First-principles data

With DFT-r2SCAN, we obtain for Ru₂LaB₂ (I4/mmm, #139) a zz component of the La electric-field-gradient tensor in its principal axis system of -28.0 ×10²¹ V/m², an EFG asymmetry parameter η at the La site of 0.00, a La NQCC (absolute value) of 139 MHz, a maximum lanthanum nuclear quadrupole resonance (NQR) frequency of 29.8 MHz, a zz component of the Ru electric-field-gradient tensor in its principal axis system of 15.7 ×10²¹ V/m² and an EFG asymmetry parameter η at the Ru site of 0.00.
Calculations on ZrScSb (I4/mmm, #139) with DFT-r2SCAN yield a reflectance at a wavelength of 450 nm of 40 %, a reflectance at a wavelength of 550 nm of 41 %, a reflectance at a wavelength of 633 nm of 49 % and a reflectance at a wavelength of 650 nm of 50 %.
With r2SCAN+U, we obtain for VOF (P2₁/c, #14) a minimum V–O interatomic distance of 1.85 Å and a minimum V–F interatomic distance of 2.09 Å.
With DFT-r2SCAN, we obtain for Cu5SiSb (P4/mmm) a n(Cu 3d) per atom summed over filled states of 9.8, a mean energy of the filled copper 3d states measured from the Fermi level of -3.51 eV, a n(Si 3p) per atom summed over filled states of 3.6, a mean energy of the filled silicon 3p states measured from the Fermi level of -4.12 eV, a n(Sb 5s) per atom summed over filled states of 1.7 and a mean energy of the filled antimony 5s states measured from the Fermi level of -10.30 eV.
Calculations on Cu₅Pt₂B (Pbam, #55) with DFT-r2SCAN yield a minimum Pt–B interatomic distance of 2.15 Å, a minimum Cu–B interatomic distance of 2.49 Å and a minimum Cu–Cu interatomic distance of 2.49 Å.
With DFT-r2SCAN, we obtain for Ti5CoZn4 (P4/mmm) a Co magnetic moment of 1.45 μ_B.
With DFT-r2SCAN, we obtain for SrNbO2N (I4cm) a mn* parallel to the (001) plane of 0.42 m_e and a me* along c of 12 m_e.
Calculations on AgCeCl₅ (C2/c, #15) with r2SCAN+rVV10 shifted to the HSE06 gap yield a refractive index at 589 nm for light polarized at 51° to a of 2.15, a refractive index at 589 nm at 33° to the c axis of 2.45 and a refractive index along the b axis at 589 nm of 2.56.